First-principles data

* PdAgZnAl (F-43m): PET-OMat-S (machine-learned potential) lowest zone-centre optic mode frequency (negative when imaginary) 108.0 cm-1